Computed values

## LaPd4Sb2(2 1 1) surface in P4_2/mnm, #136
r²SCAN results
workfunction: 4.21 eV

## Ti6CSe2(10-10) surface in P-62m, #189
r²SCAN results
workfunction: 3.52 eV

## La2BC(4 0 -1) surface in C2/m, #12
r²SCAN results
workfunction: 2.52 eV

## HfNbAs(2 1 0) surface in Pnma, #62
r²SCAN results
workfunction: 3.96 eV

## Fe8Al2Si in C2/m, (112) surface
r²SCAN results
workfunction: 4.69 eV

## Pu2AlSi2(1 1 2) surface in Immm, #71
r²SCAN results
workfunction: 3.64 eV

## spinel CuCr2Te4(1 1 1) surface
r²SCAN results
workfunction: 4.70 eV

## NbPd2 in Immm, (015) surface
r²SCAN results
workfunction: 4.54 eV

## Mn3Pt5(1 1 0) surface in Cmmm, #65
r²SCAN results
workfunction: 4.37 eV

## Dy3CuO(0 4 1) surface in Cmcm, #63
r²SCAN results
workfunction: 3.22 eV

## TiCrC2 in P63/mmc, (10-11) surface
r²SCAN results
workfunction: 4.59 eV

## Ca3Pd2Ga2(1 1 1) surface in Pbcm, #57
r²SCAN results
workfunction: 2.89 eV

## FePt2(1 0 1) surface in I4/mmm, #139
r²SCAN results
workfunction: 4.56 eV

## PtZn3(1 1 0) surface in I4/mmm, #139
r²SCAN results
workfunction: 4.40 eV

## Ta3NbB(0 2 1) surface in Cmcm, #63
r²SCAN+rVV10 results
workfunction: 3.78 eV

## In4Te(1 1 0) surface in I4/m, #87
r²SCAN+rVV10 results
workfunction: 3.99 eV

## Li2RuO3(1 3 1) surface in C2/m, #12
r²SCAN results
workfunction: 3.90 eV

## Pd5Te2 in C2/m, (010) surface
r²SCAN+rVV10 results
workfunction: 4.83 eV

## TbAl2Si2 in P-3m1, (10-12) surface
r²SCAN+rVV10 results
workfunction: 4.34 eV

## Ni3PtSi4(0 1 1) surface in P2_1/m, #11, non-spin-polarized
r²SCAN results
workfunction: 4.76 eV

## SrPd4As2 in Cmmm, (130) surface
r²SCAN results
workfunction: 3.90 eV

## Ca2Ni2Cu(0 2 1) surface in Cmce, #64, non-spin-polarized
r²SCAN+rVV10 results
workfunction: 2.62 eV

## TiAl4C4 in P-3m1, (0001) surface
r²SCAN results
workfunction: 3.98 eV

## NaSn4Te5 in Immm, (105) surface
r²SCAN+rVV10 results
workfunction: 4.63 eV